DFT results

[rMS-RPBEl] Nb₂MnRu (Fm3̄m): atomic volume = 15.0 A^3/atom
[LDA] Mn₂FeZn (P4/mmm): magnetic moment per atom = 1.58 μ_B/atom
[TPSS] BaAl2Te4 (I422) (remark: doubtful: it includes the strain energy of another functional's geometry): formation energy from the elements = -0.94 eV atom⁻¹
[MACE-MPA-0 (machine-learned potential)] Mo2GeSi3 (Cm): formation energy from the elements = -0.41 eV atom⁻¹
[r²SCAN+D3(BJ)] MgPt₃Se₈ (R3̄m): density of states within about 0.4 eV of the Fermi energy = 0.429 states/eV per atom
[HSE06+D3] F (Cmce), pressure: 1 GPa: theoretical direct band gap = 6.419 eV
[r2SCAN] Sn₂BO₃Br (P321): conduction-band effective mass = 0.80 m_0
[r²SCAN+SOC] TaP (I41md), -0.8% biaxial strain in the (001) plane: E(ε) − E(0) = 2.644 meV/atom, average of the two in-plane principal stresses (tension taken as positive) = -3.408 GPa